PBE predicts that orthorhombic CrNbO4 (space group Cmmm) (lattice fixed to that of TiNbO4) has a magnetic moment of 0.50 μ_B/atom.